Simulation summary

[r²SCAN] an O vacancy near the interface of amorphous Y2O3 on amorphous SiO2, 1.3 Å into the amorphous SiO2 from interface 1, at a site bonded to 2 Si + 1 Y (remark: one site in one model; a metastable level in HSE06; includes a wider rearrangement of the stack; not converged with the cell's size; the same calculation in HSE06 missed its lab check): transition level above valence band of amorphous Y2O3 (+2/+1) = 1.93 eV, transition level above valence band of amorphous Y2O3 (+1/0) = 1.06 eV